Computed values

Formula & Space group & Method & Remark & Result \\
\hline
Fm-3m Al(110) on I-4 Zr3Te(110) & - & r²SCAN+rVV10 & - & work of separation per unit area 3.86 J m⁻²; shortest distance across the interface 2.74 Å; contact potential difference Φ(Al) − Φ(Zr$_{3}$Te) 0.689 eV \\
β-Al$_{0.25}$In$_{0.5}$Ga$_{1.25}$O$_{3}$/β-AlIn$_{0.5}$Ga$_{0.5}$O$_{3}$ interface (substrate: β-Al$_{0.5}$In$_{0.5}$GaO$_{3}$($\bar{2}$01)) & - & a dielectric-dependent hybrid + SOC & - & conduction band offset ΔE$_{c}$ (positive if lower in β-Al$_{0.25}$In$_{0.5}$Ga$_{1.25}$O$_{3}$) 0.309 eV; theoretical energy gap of β-Al$_{0.25}$In$_{0.5}$Ga$_{1.25}$O$_{3}$ 4.60 eV; theoretical energy gap of β-AlIn$_{0.5}$Ga$_{0.5}$O$_{3}$ 5.11 eV \\
TiSi$_{2}$(001) (Fddd) with a Ru(0001) overlayer, lattice match 2 & - & r²SCAN+rVV10 & - & work of separation per unit area 5.51 J m⁻²; shortest distance across the interface 2.46 Å; contact potential difference Φ(Ru) − Φ(TiSi$_{2}$) 1.44 eV \\
trigonal dititanium carbide & R$\bar{3}$m, No. 166 & DFT-r2SCAN & - & bulk elastic modulus 143 GPa \\
InP(110)/PbZrO$_{3}$(100), lattice match 2 & - & r²SCAN+rVV10 with HSE06 band edges & - & valence band offset ΔE$_{v}$ (positive if lower in PbZrO$_{3}$) 0.677 eV; conduction band offset ΔE$_{c}$ (positive if lower in PbZrO$_{3}$) -1.47 eV \\
CdO(100) with an Ag(100) overlayer & - & r²SCAN+rVV10 & this method failed a lab check: work of separation & work of separation per unit area 1.26 J m⁻² \\
C2/m NbAs2(10-1) on C2/c Y2SiO5(20-1) & - & r²SCAN+rVV10 & - & shortest distance across the interface 2.29 Å; dipole-induced potential shift at the interface 0.654 eV \\
AgTaO$_{3}$/NaSbO$_{3}$ interface (substrate: SrTiO$_{3}$(001)) & - & a dielectric-dependent hybrid + SOC & this method failed a lab check: barrier for electrons & conduction band offset ΔE$_{c}$ (positive if lower in AgTaO$_{3}$) -1.29 eV \\
InAs(110) with a K$_{2}$Pt(110) overlayer & - & r²SCAN+rVV10 & - & work of separation per unit area 0.992 J m⁻²; shortest distance across the interface 2.42 Å; dipole-induced potential shift at the interface -2.20 eV \\
LaMg$_{2}$(110) with a K(110) overlayer & - & r²SCAN+rVV10 & - & work of separation per unit area 0.714 J m⁻²; shortest distance across the interface 3.62 Å; contact potential difference Φ(K) − Φ(LaMg$_{2}$) -1.26 eV \\
BaMg$_{2}$Sb$_{2}$(0001) with a TiTe$_{2}$(0001) overlayer & - & r²SCAN+rVV10 & - & shortest distance across the interface 3.01 Å; dipole-induced potential shift at the interface 0.549 eV \\
FHfN & C222$_{1}$, No. 20 & DFT-r2SCAN & - & driving force (−ΔE) for reaction with solid copper 0.00 eV per Cu atom; first-step copper uptake by weight of starting material 0.0 % \\